First-principles data

Task: estimate the r2SCAN on r2SCAN+rVV10 geometries result for an unsupported (001) nanosheet comprising 6 cationic layers of antipolar Pbca-Hf0.5Zr0.5O2 (indexed on a 10.0 × 5.2 × 5.1 Å cell, Hf and Zr in alternate planes, with 2 HF taken up on each face per 53 Å² cell) (remark: not checked against measurements).
Answer: γ_surf (mean of both faces, relative to the crystal and free HF at 0 K) 0.13 J/m^2, excess energy over the bulk monoclinic (P21/c) polymorph and free HF molecules at 0 K 76.6 meV per cation and energy of the uncleaved crystal above the bulk monoclinic phase (space group P21/c) 41.3 meV per cation